With r2SCAN, we obtain for VCrNi6 (space group Pmm2) a PDOS(E_F) of vanadium 3d orbitals per eV per atom of V of 0.78, a PDOS(E_F) of chromium 3d orbitals per eV per atom of Cr of 1.32 and a PDOS(E_F) of nickel 3d orbitals per eV per atom of Ni of 0.71. With r2SCAN, we obtain for Ce5Ru3Al2 (space group R3) a PDOS(E_F) of cerium 5d orbitals per eV per atom of Ce of 0.54, a PDOS(E_F) of cerium 4f orbitals per eV per atom of Ce of 1.26, a PDOS(E_F) of ruthenium 4d orbitals per eV per atom of Ru of 0.28 and a PDOS(E_F) of aluminum 3p orbitals per eV per atom of Al of 0.38. Calculations on Ru3Si (space group P4/mmm) with r2SCAN yield a PDOS(E_F) of ruthenium 4d orbitals per eV per atom of Ru of 0.73 and a PDOS(E_F) of silicon 3p orbitals per eV per atom of Si of 0.090. With r2SCAN, we obtain for YPtGa4 (space group P-1) a PDOS(E_F) of yttrium 4d orbitals per eV per atom of Y of 0.44, a PDOS(E_F) of platinum 5d orbitals per eV per atom of Pt of 0.19, a PDOS(E_F) of gallium 4s orbitals per eV per atom of Ga of 0.041 and a PDOS(E_F) of gallium 4p orbitals per eV per atom of Ga of 0.17. Calculations on V2CuSb3 (space group P-4m2) with r2SCAN yield a PDOS(E_F) of vanadium 3d orbitals per eV per atom of V of 0.43, a PDOS(E_F) of copper 3d orbitals per eV per atom of Cu of 0.057, a PDOS(E_F) of antimony 5s orbitals per eV per atom of Sb of 0.004 and a PDOS(E_F) of antimony 5p orbitals per eV per atom of Sb of 0.11. Calculations on PrIr2B2 (space group Fddd) with r2SCAN yield a PDOS(E_F) of praseodymium 5d orbitals per eV per atom of Pr of 0.85, a PDOS(E_F) of iridium 5d orbitals per eV per atom of Ir of 0.30 and a PDOS(E_F) of boron 2p orbitals per eV per atom of B of 0.17. Calculations on LuGa2 (space group Imma) with r2SCAN yield a PDOS(E_F) of lutetium 5d orbitals per eV per atom of Lu of 0.77, a PDOS(E_F) of lutetium 4f orbitals per eV per atom of Lu of 0.002, a PDOS(E_F) of gallium 4s orbitals per eV per atom of Ga of 0.025 and a PDOS(E_F) of gallium 4p orbitals per eV per atom of Ga of 0.20. Calculations on Y5Sn4 (space group P63/mcm) with r2SCAN yield a PDOS(E_F) of yttrium 4d orbitals per eV per atom of Y of 0.68, a PDOS(E_F) of tin 5s orbitals per eV per atom of Sn of 0.012 and a PDOS(E_F) of tin 5p orbitals per eV per atom of Sn of 0.32.